Calculated properties

formula & system & theory & remark & C 1s binding energy (referenced to the vacuum level of the adsorbate-free surface, calibrated to one measured line) [eV] \\
\hline
(101) surface of α-cristobalite SiO2 bearing 2.4 trimethylsiloxy and 2.4 OH groups per square nanometer & C atom (in a molecule with no bond to the surface; bonded to 3 H and C; one of 4 alike) of intact adsorbed Zr(NEtMe)4, coverage 0.61 per nm² & PBEsol ΔSCF on r²SCAN+rVV10 geometries & its lab check passed, but had no case like this; one of several forms of this termination & 289.45 \\
fluorinated monoclinic HfO2(-111) surface (18.3 F/nm²) & C atom (bonded to 3 H and C) of intact adsorbed AlMe2(OiPr), coverage 0.76 per nm² & PBEsol ΔSCF on r²SCAN+rVV10 geometries & its lab check passed, but had no case like this; the surface is metastable, as it has a lower form; a bond of the surface opens & 291.83 \\
pristine (0001) facet of β-phase Si3N4 & C atom (in C5H16NSi2; bonded to 3 H and Si; one of 5 alike) of reacted SiMe3(NHSiMe3) (split into C5H16NSi2 (on N and Si) and CH3 (on Si)), coverage 0.67 per nm² & HSE06 ΔSCF on r²SCAN+rVV10 geometries & its lab check passed, but had no case like this; the surface is metastable, as it has a lower form; other products may be lower & 289.97 \\
hydroxyl-terminated alpha-Al2O3(0001) with 5.1 terminal and 5.1 bridging OH groups per square nanometer & C atom (in C9H24HfN3; bonded to 2 H, N and C; one of 3 alike) of the adsorbed product of the step O-H* + Hf(NEtMe)4 → O-Hf(NEtMe)3* + HNEtMe, coverage 0.73 per nm² & PBEsol ΔSCF on r²SCAN+rVV10 geometries & its lab check passed, but had no case like this; the product may have lower forms & 290.39 \\